Cs3BrCl2 in P-3m1; DFT-HSE06; calculated energy gap 5.80 eV
Ba2AgGa4Si3 in P-4m2; DFT-r2SCAN; interband imaginary permittivity ε″ at 3 eV 17; interband imaginary permittivity ε″ at 5 eV 6.2
BaAu2Te2 in I41/amd; r2SCAN+rVV10; principal EFG component V_zz at the Ba site 4.74 ×10²¹ V/m²; quadrupole asymmetry parameter for barium 0.00; magnitude of the Ba quadrupole coupling constant 27.1 MHz; highest Ba NQR frequency 13.5 MHz; principal EFG component V_zz at the Te site -29.5 ×10²¹ V/m²; quadrupole asymmetry parameter for tellurium 0.06
alpha-CsSO2F; DFT-r2SCAN; principal EFG component V_zz at the F site 17.7 ×10²¹ V/m²; quadrupole asymmetry parameter for fluorine 0.06
Ba2SiS in Cmcm, no. 63; r2SCAN+rVV10; incompressibility 39 GPa
stannite-type ZnCu2SiS4; DFT-r2SCAN; magnitude of the Zn quadrupole coupling constant 9.83 MHz; highest Zn NQR frequency 2.95 MHz; principal EFG component V_zz at the Si site 0.12 ×10²¹ V/m²; quadrupole asymmetry parameter for silicon 0.00; principal EFG component V_zz at the S site 9.75 ×10²¹ V/m²; quadrupole asymmetry parameter for sulfur 0.47
Nb2TiBaO8 in C2/m, no. 12; DFT-r2SCAN; formation enthalpy -3.05 eV/atom
Ir4LaGe6 in I-42m, no. 121, iridium-193 Mössbauer spectra; DFT-r2SCAN; Ir IS vs. Ir metal -0.29 mm/s
AuFrH2 in R-3m, no. 166; r2SCAN+rVV10; principal EFG component V_zz at the Fr site 10.3 ×10²¹ V/m²; quadrupole asymmetry parameter for francium 0.00; principal EFG component V_zz at the H site 1.24 ×10²¹ V/m²; quadrupole asymmetry parameter for hydrogen 0.00; magnitude of the H quadrupole coupling constant 0.086 MHz; highest H NQR frequency 0.064 MHz
AlCo5Sc2B2 in P4/mbm, no. 127; DFT-r2SCAN; nearest-neighbour Co–B distance 2.04 Å; nearest-neighbour Co–Al distance 2.50 Å; nearest-neighbour Sc–B distance 2.50 Å
PaHCl2 in P6_3/mmc, no. 194; r2SCAN+rVV10; interband imaginary permittivity ε″ at 3 eV 0.62; interband imaginary permittivity ε″ at 5 eV 0.33
Hf2CoAl3 in P63/mmc; DFT-r2SCAN; unsigned on-site spin magnetic moment (Hf, w/ SOC) 0.19 Bohr magnetons; unsigned on-site spin magnetic moment (Co, w/ SOC) 1.21 Bohr magnetons; total spin magnetization with SOC 1.73 μB per formula unit